Within GGA-PBEsol, HfTi2Cr2N5 (space group R3m) (on the lattice of HfTi2Mo2N5) is found to have a density of states within about 0.2 eV of the Fermi energy of 0.360 states/eV per atom, a spin polarisation near the Fermi level of -14.17 % and a largest atomic spin magnetic moment of 2.219 Bohr magnetons.
Within r2SCAN meta-GGA, Ti (space group No. 227) is found to have a density of states within about 0.2 eV of the Fermi energy of 0.852 states/eV per atom, a spin polarisation near the Fermi level of -40.55 %, a modulus of rigidity (Hill average) of 37.18 GPa, an isotropic Young's modulus in the Voigt–Reuss–Hill (VRH) scheme of 99.20 GPa, an elastic stiffness constant C11 of 150.5 GPa and an elastic stiffness constant C12 of 74.07 GPa. When Ti (α (hcp), P63/mmc) is measured, the shear modulus is 44 GPa (293 K) and the Young's modulus is 107 GPa (298 K).
MgPt₄Zn₃ (space group No. 139) was studied in GGA-PBEsol, where its density of states within about 0.2 eV of the Fermi energy equals 0.227 states/eV per atom.
CoNi₂Sn₃ (space group No. 164) was studied in AM05, where its density of states within about 0.2 eV of the Fermi energy equals 0.492 states/eV per atom.
HfTiSe₂Te₂ (space group No. 12) (in the HfSnSe₂Te₂ lattice) was studied in rev-vdW-DF2 (remark: doubtful: the average over energy may be far from the value at the Fermi level itself, and can even change the other way), where its density of states within about 0.2 eV of the Fermi energy equals 0.409 states/eV per atom.
Ti2Sn (space group P63/mmc) was studied in rMS-RPBEl, where its density of states within about 0.2 eV of the Fermi energy equals 0.529 states/eV per atom.
Within r2SCAN meta-GGA, V₄Nb (space group No. 166) is found to have a density of states within about 0.2 eV of the Fermi energy of 1.628 states/eV per atom.
Within GGA-PBEsol, Sn₄CGe₃ (space group No. 156) (remark: doubtful) is found to have a density of states within about 0.2 eV of the Fermi energy of 0.266 states/eV per atom.